According to the RPA on a second structure type (on r2SCAN's orbitals), HgF₂ (mercury difluoride) (space group P4₂/mnm, tetragonal) (type: fluorite) has a RPA energy difference E(fluorite) − E(this structure) of -53 meV atom⁻¹ and an abs(E − E_fluorite) in the RPA of 53 meV atom⁻¹.